DFT results

CaGaAlSi (P-3m1), start: r²SCAN by G₀W₀@r2SCAN => G_0W_0(r²SCAN) QP spectral weight Z at the Fermi energy 0.71, band narrowing at EF from r2SCAN to G0W0 -11 %, occupied band width W_occ (G0W0 starting from r²SCAN) 10.85 eV
WPt3 (C2/m), start: r²SCAN by G₀W₀@r2SCAN => G_0W_0(r²SCAN) QP spectral weight Z at the Fermi energy 0.73, band narrowing at EF from r2SCAN to G0W0 6 %, occupied band width W_occ (G0W0 starting from r²SCAN) 10.83 eV